Formula; Symmetry; Theory; Mean density of states in a window of roughly ±0.4 eV centred on EF [states/eV per atom]; E_mix (ref. Pd3Te2 and Pd3Se2, both R32) [meV atom⁻¹]
rhombohedral ordered Pd3Te1.5Se0.5; R3, rhombohedral; TM; 0.367; 0.527